| Crystal | Space group | System | Functional | Remark | Result |
|---|---|---|---|---|---|
| non-crystalline InGaZnO4 | - | O atom (bonded to 1 In and 3 Zn; 2.89 Å from the defect) at interstitial H (charge -1; as H on metal; nearest metals Zn at 1.6 Å, In at 1.9 Å, Zn at 2.5 Å, Ga at 3.5 Å and Ga at 3.5 Å) | HSE06 on r²SCAN geometries | such values missed their lab check; a learned potential made the glass; usually not the lowest form at this charge | ¹⁷O NMR quadrupolar coupling parameter C_Q -2.27 MHz |
| Ge | Fd-3m, no. 227 | ordered alloy with S on 1 of 16 Ge sites, neutral Ge15S cell of symmetry F-43m | r2SCAN | - | mean a-axis lattice parameter in terms of the host cell 5.710 Å |
| amorphous oxide of In and Ga in the atomic ratio 1:1 | - | H atom (neighbours Ga at 1.70 Å (which has 3 O), In at 2.01 Å (5 O); nearest O at 2.40 and 2.55 Å) at an O vacancy holding one H (charge -1; as H on metal; the missing O was bonded to 2 In and 2 Ga; nearest metals Ga at 1.9 Å, In at 2.1 Å, In at 2.2 Å, Ga at 2.3 Å and Ga at 3.6 Å) | LAK on r²SCAN geometries | such values missed their lab check, which had only other elements; a learned potential made the glass; metals trap two of the electrons, and in HSE06 such forms are almost never as stable as charge +1 | ²H quadrupole coupling constant C_Q 0.062 MHz; EFG tensor asymmetry 0.31 |
| reaction Ru(CH2CHCHCH2)(PhEt)* → Ru(cyclo[C(CHCH3)CHCHCHCHCH])(CH2CHCHCH2)* + H* on Ru(0001) precovered with 7.5 NH per nm² | - | 1.59 nm² cell, PhEt: ethylbenzene | rev-vdW-DF2 | this method missed its lab check on clean surfaces' barriers; the layer has a lower arrangement that the search missed | energy of the activated complex relative to the reactant in the gas phase -1.06 eV; difference in gas-referenced transition-state energy between the covered and clean surfaces (covered − clean) 1.87 eV |
| decomposition of SiH2Cl2* to SiHCl2* + H* over silicon-terminated Mo3Si(110) with preadsorbed bromine (7.4 atoms/nm²) | - | 1.35 nm² cell | RPBE//rev-vdW-DF2 | an adsorbed state may be short-lived; the saddle has no imaginary mode on a rigid slab; the layer rearranges into a higher form than its reference, and a lower one may exist | E_a,rev (from separately adsorbed products) 0.23 eV |
| amorphous In-Zn oxide (In:Zn = 1:5) | - | Zn atom (bonded to 4 O; 3.13 Å from the defect) at an O vacancy holding one H (charge -1; as H on metal; the missing O was bonded to 4 Zn; nearest metals Zn at 1.9 Å, Zn at 1.9 Å, Zn at 2.0 Å, Zn at 2.5 Å and In at 3.0 Å) | r2SCAN | not checked against measurements; a learned potential made the glass; it may ionize in a larger cell; metals trap two of the electrons, and in HSE06 such forms are almost never as stable as charge +1; without the cell's charged background, about 0.2 eV higher per unit of positive charge; with the core hole its sign may differ | initial-state contribution to the Zn 1s binding energy shift from the average over Zn atoms in the defect-free film 0.07 eV; change in the atom's initial-state Zn 1s binding energy on introducing the defect -0.06 eV |
| β-ZrF4(100) with one added ZrF4 unit | - | reaction Zr(OCH3)3* + F* + CH3OH(g) → Zr(OCH3)4* + HF(g) at the added Zr atom (originally bonded to 6 F), 1.54 nm² cell | RPBE//r²SCAN+rVV10 | not checked against measurements | reaction energy of ligand uptake 0.48 eV |
| tetragonal O3SrTi | I4/mcm, no. 140 | gold on the titanium site, net spin 0 μB at charge +1 and 1 μB at charge 0 | HISS | one charge is never the lowest (negative U); depends on the cell's size; may include a distortion of the host itself | configuration coordinate displacement ΔQ for the +1/0 transition 2.71 amu^½ Å; maximum atomic displacement between charge states +1 and 0 0.24 Å |
| A-type La2O3 | - | complex formed by nitrogen on the oxygen site and silicon on the lanthanum site, charge +3, at a 4-fold site of O, C1 symmetry, local vibrational mode: the 2nd highest of 5 | RPBE at r²SCAN's lattice | its lab check passed, but had no case like this | harmonic wavenumber ν̃ 900 cm-1 |
| zinc-blende InP | F-43m, no. 216 | gallium on the phosphorus site, charge -1, spin 1/2, about C1 symmetry, nucleus: Ga with 4 In at 2.52 to 2.68 Å, part of the defect and with the most spin | HSE06 | - | local spin population from Voronoi analysis 0.305 electrons; integrated s spin density inside the atomic PAW sphere 0.001 electrons; p-orbital spin population in the atom's PAW sphere 0.221 electrons; d-projected spin magnetization within the atom's PAW sphere 0.009 electrons |
| wurtzite AlN | P63mc, no. 186 | complex formed by sulfur on the nitrogen site and titanium on the aluminum site, charge 0, spin 1, about C3v symmetry, nucleus: N with 4 Al at 1.93 to 1.94 Å and 1 Ti at 2.42 Å, 2.42 Å from the atom with the most spin | HSE06 | - | nitrogen-14 hyperfine interaction tensor eigenvalue closest to zero -0.69 MHz; intermediate-magnitude principal value of the ¹⁴N hyperfine tensor -0.69 MHz; principal ¹⁴N hyperfine coupling constant of largest magnitude -1.83 MHz; part of the ¹⁴N hyperfine constant a_iso due to core-electron spin polarization -0.31 MHz |
| amorphous Al2O3 surface at a coverage of 7.2 OH per nm² | - | C atom (bonded to H, O and 2 C; one of 4 alike) of intact adsorbed Hf(OiPr)4, coverage 0.45 per nm² | PBEsol ΔSCF on r²SCAN+rVV10 geometries | not checked against measurements; one small patch, and a learned potential made the glass; the surface is metastable, as it has a lower form | core-level C 1s binding-energy shift (relative to C bonded to H, O and 2 C in gaseous Hf(OiPr)4) -0.84 eV |
| Al(111) with no preadsorbed species | - | gain peak (mostly the antisymmetric C-H stretch of CH3 bonded to C; the lower in wavenumber of 2 such) in the infrared difference spectrum (after less before, reacting groups only, field normal to the surface, 20 cm-1 line width) of the step Ru(dmbd)(CO)3 → Ru(dmbd)(CO)2* + CO* (dmbd = 2,3-dimethylbutadiene), 1.1 nm² cell | r²SCAN+rVV10 | such values missed their lab check in r2SCAN+rVV10; the product may have lower forms | band position (harmonic approximation) 3058 cm-1 |
| t-phase Hf0.75Zr0.25O2 (P42/nmc) with 6.25% Sc (cation-site basis) and 1.56% compensating O vacancies (O-site basis) | - | stress-free, one quasi-random Hf23Zr7Sc2O63 cell | HSE06 on r²SCAN+rVV10 geometries | the same calculation in r2SCAN+rVV10 missed its lab check | relative energy (polar Pca2_1 phase = 0) 46.3 meV per formula unit |
| amorphous In-Ga-Zn oxide (In:Ga:Zn = 1:2:1) | - | Ga atom (bonded to 4 O at 1.83 to 1.90 Å), defect-free, quenched sample 5 | HSE06 on r²SCAN geometries | such values missed their lab check; a learned potential made the glass | C_Q(⁷¹Ga) 13.0 MHz |
| bare (111)-oriented copper surface | - | surface Cu atom (bonded to 9 Cu, and to W of the adsorbate; 0.1 Å above the adsorbate-free surface's top heavy atom; one of 3 alike) beside the adsorbed product of the step WCl4* → WCl3* + Cl* (earlier: WCl5 dissociates at its bond to Cl), coverage 1.14 per nm² | r²SCAN on r²SCAN+rVV10 geometries | the product may have lower forms | ground-state q_Bader(Cu) 0.06 e; Bader charge of Cu with the core hole (hole charge included) 0.56 e; initial-state ΔBE(Cu 2p3/2) range across like atoms (max − min) 0.39 eV |
| bare Ta(110) | - | ordered monolayer of the amine C8H19N (R-NH2 → RNH2*, R = octyl), 4.35 molecules per nm², 1 per cell | BEEF-vdW on rev-vdW-DF2 geometries | not checked against measurements | SAM formation energy per molecule vs the unfunctionalized surface and gas-phase precursor (negative if exothermic) -1.30 eV; bare-surface work function Φ_0 5.01 eV |
| AlCl4* → AlCl3* + Cl* on Al/Cu-terminated η2-CuAl(001) (axes b < c < a) | - | - | optB88-vdW//rev-vdW-DF2 | this method puts whole depositions too far uphill | ΔE of reaction with adsorbates at infinite separation -0.33 eV |
| bare (111)-oriented platinum surface | - | Cl atom (in Cl3Ti; bonded to Ti, and to Pt of the surface; one of 2 alike) of the adsorbed product of the step TiCl4 → TiCl3* + Cl*, coverage 0.94 per nm² | RPBE ΔSCF on r²SCAN+rVV10 geometries | not checked against measurements; the program warned about the relaxation's electronic state; the product may have lower forms | Cl 2p3/2 BE shift (after adding the work function of the surface without adsorbates, reference: Cl attached to Ti in TiCl4 vapor) -2.17 eV |
| aqueous Si-O scission with F⁻ as the etching species (SiF3-OSiH3 cluster for SiO2) | - | 2 further explicit waters, etchant at 1 mol/L, associative path | DLPNO-CCSD(T)/CBS//B3LYP-D4 plus ωB97M-V/SMD solvation | this method missed its lab check | Gibbs free energy of the first intermediate (adduct) relative to the separated reactants at 25 °C -45.8 kJ mol⁻¹; G_rel(TS2) at 25 °C (Si–O bond making, isolated reactants = 0) -24.8 kJ mol⁻¹; ΔG of the second intermediate vs. separated reactants (adduct, 25 °C) -26.7 kJ mol⁻¹; relative free energy of TS3 (2 H transfers, 25 °C, isolated reactants = 0) 16.4 kJ mol⁻¹; Gibbs energy ΔG at 25 °C of the third intermediate (an adduct) referenced to infinitely separated reactants -5.8 kJ mol⁻¹; TS4 Gibbs energy ΔG referenced to the separate reactants at 25 °C (Si–O bond rupture) -8.2 kJ mol⁻¹ |
| hydroxylated wurtzite ZnO(0001), with 5.6 bridging OH per nm² | - | Si atom (in C4H13N2Si; bonded to H and 2 N, and to O of the surface) of the adsorbed product of the step O-H* + SiH(NMe2)3 → O-SiH(NMe2)2* + HNMe2, coverage 0.92 per nm² | r²SCAN on r²SCAN+rVV10 geometries | the slab has an unscreened polarization field; the product may have lower forms | ground-state q_Bader(Si) 3.00 e; Bader charge of Si with the core hole (hole charge included) 2.82 e; core-hole-induced increase in the adsorbate's Bader electron count (overestimates CT) 0.29 |
| Si2Cl6* → 2 SiCl3* at Si-terminated C54-TiSi2(111) covered beforehand by 3.7 CH3CH(CH3)O per square nanometre | - | 1.36 nm² cell | rev-vdW-DF2 | this method missed its lab check on clean surfaces' barriers; the barrier may be too high, as the path starts above the reactants' lowest state; the surface itself rearranges; the layer rearranges into a higher form than its reference, and a lower one may exist; only an estimate, as no saddle converged | energy of the activated complex relative to the reactant in the gas phase 1.29 eV |
| Si-O bond breaking by acid hydrolysis (H3O⁺, aqueous) in the Si(OH)F2-OSiH3 cluster model of SiO2 | - | 2 further explicit waters, etchant at 1 mol/L, associative path | ωB97M-V/C-PCM//B3LYP-D4 | this method missed its lab check; probably too high, as the hydronium must stay beside the bond | relative Gibbs energy of the pre-reactive complex (25 °C, separated reactants as zero) 33.9 kJ mol⁻¹; Gibbs free energy of the first transition state (Si-O bond formation) relative to the separated reactants at 25 °C 64.4 kJ mol⁻¹; Gibbs free energy of the first intermediate (adduct) relative to the separated reactants at 25 °C 62.6 kJ mol⁻¹; G_rel of the 2nd TS (H transfer, 25 °C, reference: reactants at infinite separation) 85.3 kJ mol⁻¹; ΔG of the second intermediate vs. separated reactants (adduct, 25 °C) 77.1 kJ mol⁻¹; Gibbs free energy of TS3 (H transfer) relative to the separated reactants at 25 °C 84.0 kJ mol⁻¹ |
| m-HfO2 | - | complex formed by nitrogen on the oxygen site and niobium on the hafnium site, charge -1, spin 1/2, on the O site with 4 Hf at a mean 2.20 Å, about C1 symmetry, nucleus: O with 2 Hf at 2.01 to 2.14 Å and 1 Nb at 2.05 Å, 2.05 Å from the atom with the most spin | HSE06 | - | principal component of A(¹⁷O) with the smallest absolute value -5.57 MHz; ¹⁷O A-tensor eigenvalue of intermediate magnitude 6.22 MHz; ¹⁷O HFC principal value A_ii (greatest in magnitude) 7.87 MHz; core-polarization contribution to the ¹⁷O isotropic hyperfine coupling constant 1.62 MHz |
| gas-phase dissociative electron attachment e⁻ + V(NtBu)Cl3 → V(NtBu)Cl2⁻ + Cl | - | - | ωB97M-V//ωB97X-D3(BJ) | not checked against measurements | thermochemical onset at 0 K 0.86 eV |
| amorphous oxide of In and Zn in the atomic ratio 2:1 | - | O atom (bonded to 3 In and 1 Zn at 1.87 to 2.35 Å), defect-free, quenched sample 3 | HSE06 on r²SCAN geometries | such values missed their lab check; a learned potential made the glass | ¹⁷O NMR quadrupolar coupling parameter C_Q 1.94 MHz |
| the reaction Hf(N(CH3)2)3(NH3)* → Hf(N(CH3)2)3* + NH3* on Hf/N-terminated HfN(100) | - | - | harmonic transition-state theory on r²SCAN+rVV10//rev-vdW-DF2 | the same calculation in rev-vdW-DF2 missed its lab check on barriers; the barrier may be too low, as DFT didn't follow the whole path | log10 of the forward rate constant in s⁻¹ at 200 °C 2.4; log10 of the forward rate constant in s⁻¹ at 300 °C 4.2; log10 of the forward rate constant in s⁻¹ at 400 °C 5.5; log10 of the reverse rate constant in s⁻¹ at 300 °C, per site at unit coverages -2.5 |
| the transition state of the gas-phase addition W((CH3)3CN)2(N(CH3)2)2 + HCl → W((CH3)3CNH)((CH3)3CN)(N(CH3)2)2Cl | - | singlet path | ωB97X-D3(BJ) | - | magnitude of the imaginary wavenumber 729 cm-1; q_Hirshfeld (first reactant fragment) 0.23 e |
| monoclinic O2Zr | - | complex formed by chlorine on the oxygen site and niobium on the zirconium site, charge -1, spin 1/2, on the O site with 3 Zr at a mean 2.09 Å, about C1 symmetry, nucleus: Zr with 7 O at 2.06 to 2.30 Å, 3.4 Å from the atom with the most spin | PBEsol on HSE06 geometries | hardly checked against measurements for such a metal; the isotropic part lacks core polarization | axial hyperfine parameter b of ⁹¹Zr (defined by A∥ = a + 2b) 0.58 MHz |
| Zr at the Σ19 (116)[1-10] STGB in bcc Mo | - | one solute atom per 0.61 nm² | r2SCAN | not checked against measurements | segregation energy to the free surface, referenced to a substitutional solute in bulk Mo, most favourable site on either fracture surface (negative favours segregation) -1.27 eV |
| NiSi2 | Fm-3m, no. 225 | cobalt diffusing by the vacancy mechanism, starting from Co on Si's site and a vacancy of Si, whose lowest pair has Co moved to Ni's site | RPBE on r²SCAN geometries | not checked against measurements; the host rearranges differently round the pair and the lone vacancy | binding energy of the solute–vacancy pair (positive values mean binding) 0.55 eV |
| the aqueous cleavage of the Si-O bond of Si(CH3)2-O in the ring Si(CH3)2O(SiH2O)3 (a cluster model of a low-k organosilicate) by HF with H3O⁺ | - | 3 further explicit waters, etchant at 1 mol/L, its parts already together, direct path with no adduct | LC-ωPBE-D3(BJ)/SMD//B3LYP-D4 | this method missed its lab check; the change with temperature is unreliable | log10 k (Eyring, per bond, k in s⁻¹, 80 °C, 1 M preassociated etchant) -2.0 |